DFT results

crystal & symmetry & method & result \\
\hline
ZrMn2FeIr4 & I4/mmm & r2SCAN meta-GGA & volumetric mass density 14.32 g/cm^3; atomization energy per atom 6.14 eV atom⁻¹; N(EF) 0.334 per eV per atom \\
La2Pt2Sb & C2/c & r2SCAN meta-GGA & volumetric mass density 10.81 g/cm^3; ΔE vs. competing phases 112 meV per atom; atomization energy per atom 5.56 eV atom⁻¹; N(EF) 0.85 per eV per atom \\